Simulation summary

compound; space group; system; functional; remark; result; experimental value
C3BrN; P2_1/m; at 8 GPa; HSE06+D3; doubtful; hole eff. mass (directional harmonic avg.) 0.890 mₑ; -
C7H8N4S; P2_1; at 2 GPa; GLLB-SC; -; hole eff. mass (directional harmonic avg.) 2.341 mₑ; -
C10H10Cl2HgN6O2; P-1; at 4.5 GPa; rVV10; -; hole eff. mass (directional harmonic avg.) 1.525 mₑ; -
ZnH12TeO9; R3; -; PBEsol+D3; doubtful; hole eff. mass (directional harmonic avg.) 2.795 mₑ; -
Al6AsP5; Cm; +1% uniaxial strain along [001]; r²SCAN; -; "hole eff. mass (directional harmonic avg.) 0.359 mₑ; E(ε) − E(0) 0.845 meV atom⁻¹; uniaxial stress σ (positive in tension) 1.325 GPa"; -
I2Br; C2; -1% uniaxial strain along [100]; SOGGA; doubtful; hole eff. mass (directional harmonic avg.) 0.965 mₑ; -
chalcopyrite CdSiP2; -; -; PBEsol; -; hole eff. mass (directional harmonic avg.) 0.263 mₑ; hole mass = 0.7 m_e (chalcopyrite)
Cs8AgAuBr6; Immm; -; r²SCAN; doubtful; hole eff. mass (directional harmonic avg.) 2.379 mₑ; -